When the Fe₄Pt(101) surface (I4/m) is calculated with DFT (r2SCAN), the WF is 4.0 eV.

When the Ti₂TaGe₂(211) surface (P4/mbm) is calculated with DFT (r2SCAN), the WF is 4.2 eV.

We ran DFT (r2SCAN) on the TaNiPt₂(100) surface (Pmmn) (treated as non-magnetic) and found that its WF is 5.0 eV.

We ran DFT (r2SCAN) on the Zr₅AlSn₃(112̄2) surface (P6₃/mcm) and found that its WF is 4.0 eV.

When the Fe₄AlGe(312̄) surface (C2/m) is calculated with DFT (r2SCAN), the WF is 4.6 eV.

When the TiBe(221) surface (Pm3̄m) is calculated with DFT (r2SCAN), the WF is 4.0 eV.

When the (131) surface of SrZnSn2 (Cmcm) is calculated with DFT (r2SCAN), the WF is 3.8 eV.

We ran DFT (r2SCAN) on the MnCu₃(111) surface (Pm3̄m) and found that its WF is 4.6 eV.